Simulation summary

compound, system, theory, remark, result
unsupported 8-cation-layer (101) slab cleaved from ferroelectric o-Hf0.5Zr0.5O2 (Pca21), "c-axis polarization, alternating hafnium and zirconium planes, HF uptake of 3 per 37 Å² per side", one-shot HSE06 on r2SCAN+rVV10 orbitals and geometries, not checked against measurements; includes the effect of the field from its faces' net charge; the bare film is only metastable; it may have no barrier to the lower form; only metastable, "energy change from the bare film (per HF taken up, negative if favorable) -1.883 eV"
"slab model of the tetragonal HfO2 (112) surface (P42/nmc, free-standing, 8 cation layers)", "Miller indices based on a 3.6 × 3.6 × 5.2 Å unit cell, replacement of 3 O with 2 N, 1 such per 36 Å² cell on each surface", r2SCAN+rVV10, not checked against measurements; the bare film is only metastable; it may have no barrier to the lower form; only metastable, "energy change from the bare film (per 3 O replaced by 2 N, taking up NH3 and giving off H2O, negative if favorable) 4.335 eV; change in ionisation energy from the bare film (from the bulk band edge, mean of both faces) 0.06 eV"
"slab model of the tetragonal ZrO2 (001) surface (P42/nmc, free-standing, 6 cation layers)", "1 O replaced with 1 NH per face per 26 Å² surface unit cell, indices based on a 3.6 × 3.6 × 5.2 Å unit cell", one-shot HSE06 on r2SCAN+rVV10 orbitals and geometries, not checked against measurements; the bare film is only metastable, "energy change from the bare film (per O replaced by NH, taking up NH3 and giving off H2O, negative if favorable) 1.045 eV"